{"formula": "the reaction CO* → C* + O* on Si-terminated TaSi2(10-12)", "xc": "harmonic transition-state theory on r²SCAN+rVV10//rev-vdW-DF2", "remark": "the same calculation in rev-vdW-DF2 missed its lab check on barriers", "log10 of the forward rate constant in s⁻¹ at 200 °C": 0.3, "log10 of the forward rate constant in s⁻¹ at 300 °C": 2.3, "log10 of the forward rate constant in s⁻¹ at 400 °C": 3.7, "reactive sticking coefficient at 300 °C (log10)": -0.9}
{"formula": "reaction Al(C2H5)2(EtCp)* → Al(C2H5)(EtCp)* + C2H5* on Al/Ni-terminated NiAl(110)", "xc": "harmonic transition-state theory on rev-vdW-DF2", "remark": "this method missed its lab check on barriers; a bond is so stretched that an adsorbate may be little more than its pieces; the path may not begin at the reactant's pose", "log10 of the forward rate constant in s⁻¹ at 200 °C": 9.6, "log10 of the forward rate constant in s⁻¹ at 300 °C": 10.0, "log10 of the forward rate constant in s⁻¹ at 400 °C": 10.4}
{"formula": "the reaction AlH2(CH3)* → AlH(CH3)* + H* on Al/Ir-terminated IrAl(110)", "xc": "harmonic transition-state theory on optB88-vdW//rev-vdW-DF2", "remark": "the same calculation in rev-vdW-DF2 missed its lab check on barriers; a bond is so stretched that an adsorbate may be little more than its pieces", "log10 of the forward rate constant in s⁻¹ at 200 °C": 12.2, "log10 of the forward rate constant in s⁻¹ at 300 °C": 12.4, "log10 of the forward rate constant in s⁻¹ at 400 °C": 12.6, "log10(k_rev/s⁻¹) at 300 °C, per site at unit coverages": 9.8}
{"formula": "reaction Ru(tmm)* → Ru(CH2C(CH)CH2)* + H* on Ru(10-15)", "case": "tmm: trimethylenemethane", "xc": "harmonic transition-state theory on RPBE//rev-vdW-DF2", "log10 of the forward rate constant in s⁻¹ at 200 °C": 4.8, "log10 of the forward rate constant in s⁻¹ at 300 °C": 6.2, "log10 of the forward rate constant in s⁻¹ at 400 °C": 7.1, "log10(k_rev/s⁻¹) at 300 °C, per site at unit coverages": 6.7}
{"formula": "*Mo(CH2CHCHCH2) → *Mo + *CH2CHCHCH2 on Mo(110)", "xc": "harmonic transition-state theory on RPBE//rev-vdW-DF2", "log10 of the forward rate constant in s⁻¹ at 200 °C": 7.0, "log10 of the forward rate constant in s⁻¹ at 300 °C": 8.2, "log10 of the forward rate constant in s⁻¹ at 400 °C": 9.0, "log10(k_rev/s⁻¹) at 300 °C, per site at unit coverages": 7.7}
{"formula": "dissociation of adsorbed SiClI2 into adsorbed SiI2 and Cl on Si/Ti-terminated C54 TiSi2(131) (a < b < c setting)", "xc": "harmonic transition-state theory on r²SCAN+rVV10//rev-vdW-DF2", "remark": "the same calculation in rev-vdW-DF2 missed its lab check on barriers; no saddle, and the path may rise further", "log10 of the forward rate constant in s⁻¹ at 200 °C": 11.2, "log10 of the forward rate constant in s⁻¹ at 300 °C": 11.4, "log10 of the forward rate constant in s⁻¹ at 400 °C": 11.5, "log10(k_rev/s⁻¹) at 300 °C, per site at unit coverages": 7.5}
{"formula": "reaction Pt(MeCp)(CH3)3* → Pt(MeCp)(CH3)2* + CH3* on Si-terminated PtSi(011) (axes b < a < c) precovered with 3.8 N(CH3)2 per nm²", "case": "lateral cell area: 1.58 nm²", "xc": "harmonic transition-state theory on optB88-vdW//rev-vdW-DF2", "remark": "the same calculation in rev-vdW-DF2 missed its lab check on clean surfaces' barriers; may be too fast, as any rise to the separated fragments isn't counted", "log10 of the forward rate constant in s⁻¹ at 200 °C": 6.3, "log10 of the forward rate constant in s⁻¹ at 300 °C": 7.4, "log10 of the forward rate constant in s⁻¹ at 400 °C": 8.1, "log10 γ (reaction probability per gas-phase collision with the surface, no blocking by the layer, 300 °C)": -5.0}
{"formula": "reaction Ru(C6H6)(chd)* → Ru(cyclo[CCHCHCHCHCH])(chd)* + H* on Al-terminated RuAl(100)", "case": "chd: 1,3-cyclohexadiene", "xc": "harmonic transition-state theory on r²SCAN+rVV10//rev-vdW-DF2", "remark": "the same calculation in rev-vdW-DF2 missed its lab check on barriers; the barrier may be too low, as DFT didn't follow the whole path", "log10 of the forward rate constant in s⁻¹ at 200 °C": 4.5, "log10 of the forward rate constant in s⁻¹ at 300 °C": 5.8, "log10 of the forward rate constant in s⁻¹ at 400 °C": 6.7, "log10(k_rev/s⁻¹) at 300 °C, per site at unit coverages": -10.9, "reactive sticking coefficient at 300 °C (log10)": -6.0}
{"formula": "CH3OH* → CH3* + OH* on Al-terminated Al3Ti(110)", "xc": "harmonic transition-state theory on rev-vdW-DF2", "remark": "this method missed its lab check on barriers", "log10 of the forward rate constant in s⁻¹ at 200 °C": 2.5, "log10 of the forward rate constant in s⁻¹ at 300 °C": 4.4, "log10 of the forward rate constant in s⁻¹ at 400 °C": 5.8, "log10(k_rev/s⁻¹) at 300 °C, per site at unit coverages": -7.7, "reactive sticking coefficient at 300 °C (log10)": -5.9}
{"formula": "elementary step CH3CCH2* → CH2CCH2* + H* on the Ni-terminated (100) surface of δ-Ni2Si (axes b < a < c)", "xc": "harmonic transition-state theory on r²SCAN+rVV10//rev-vdW-DF2", "remark": "the same calculation in rev-vdW-DF2 missed its lab check on barriers", "log10 of the forward rate constant in s⁻¹ at 200 °C": 4.7, "log10 of the forward rate constant in s⁻¹ at 300 °C": 6.1, "log10 of the forward rate constant in s⁻¹ at 400 °C": 7.1, "log10(k_rev/s⁻¹) at 300 °C, per site at unit coverages": 8.0}
{"formula": "elementary step SiICH3* + * → SiCH3* + I* on tetragonal MoSi2(112) with Si termination", "xc": "harmonic transition-state theory on rev-vdW-DF2", "remark": "this method missed its lab check on barriers; the saddle is mainly another motion than the bond's breaking", "log10 of the forward rate constant in s⁻¹ at 200 °C": 11.1, "log10 of the forward rate constant in s⁻¹ at 300 °C": 11.4, "log10 of the forward rate constant in s⁻¹ at 400 °C": 11.5}
{"formula": "dissociation of adsorbed CHNH into adsorbed HCN and adsorbed H on the Ru/Si-terminated (110) surface of CsCl-type RuSi", "xc": "harmonic transition-state theory on optB88-vdW//rev-vdW-DF2", "remark": "the same calculation in rev-vdW-DF2 missed its lab check on barriers", "log10 of the forward rate constant in s⁻¹ at 200 °C": -1.1, "log10 of the forward rate constant in s⁻¹ at 300 °C": 1.4, "log10 of the forward rate constant in s⁻¹ at 400 °C": 3.1, "log10(k_rev/s⁻¹) at 300 °C, per site at unit coverages": 3.3}
{"formula": "Ti(NH2)Cl2(ads) → Ti(NH2)Cl(ads) + Cl(ads) on TiN(100) with mixed N/Ti termination", "xc": "harmonic transition-state theory on r²SCAN+rVV10//rev-vdW-DF2", "remark": "the same calculation in rev-vdW-DF2 missed its lab check on barriers", "log10 of the forward rate constant in s⁻¹ at 200 °C": 4.3, "log10 of the forward rate constant in s⁻¹ at 300 °C": 5.8, "log10 of the forward rate constant in s⁻¹ at 400 °C": 6.8, "log10(k_rev/s⁻¹) at 300 °C, per site at unit coverages": 10.3}
{"formula": "the reaction CH4* → CH3* + H* on Rh(111) precovered with 4.0 CH per nm²", "case": "1.01 nm² cell", "xc": "harmonic transition-state theory on r²SCAN+rVV10//rev-vdW-DF2", "remark": "the same calculation in rev-vdW-DF2 missed its lab check on clean surfaces' barriers; the slab's lower magnetic state isn't used", "log10 of the forward rate constant in s⁻¹ at 200 °C": 5.8, "log10 of the forward rate constant in s⁻¹ at 300 °C": 6.7, "log10 of the forward rate constant in s⁻¹ at 400 °C": 7.3, "log10(k_rev/s⁻¹) at 300 °C, per site at unit coverages": 8.1, "log10 γ (reaction probability per gas-phase collision with the surface, no blocking by the layer, 300 °C)": -4.0}
{"formula": "CH2C(O)CHCHCHCH* + O* → CHCHCHCHC(CH)O* + OH* step on the (211) surface of Ir", "xc": "harmonic transition-state theory on r²SCAN+rVV10//rev-vdW-DF2", "remark": "the same calculation in rev-vdW-DF2 missed its lab check on barriers; a much lower path may exist", "200 °C forward rate constant per site at unit coverages, log10(k/s⁻¹)": -5.1, "300 °C forward rate constant per site at unit coverages, log10(k/s⁻¹)": -1.8, "400 °C forward rate constant per site at unit coverages, log10(k/s⁻¹)": 0.4, "log10(k_rev/s⁻¹) at 300 °C, per site at unit coverages": -3.1}
{"formula": "reaction Mo(N(CH3)2)3(NH2)* → Mo(N(CH3)2)3* + NH2* on Mo/N-terminated β-Mo2N(001)", "xc": "harmonic transition-state theory on rev-vdW-DF2", "remark": "this method missed its lab check on barriers", "log10 of the forward rate constant in s⁻¹ at 200 °C": 8.4, "log10 of the forward rate constant in s⁻¹ at 300 °C": 9.3, "log10 of the forward rate constant in s⁻¹ at 400 °C": 10.0, "log10(k_rev/s⁻¹) at 300 °C, per site at unit coverages": 5.8}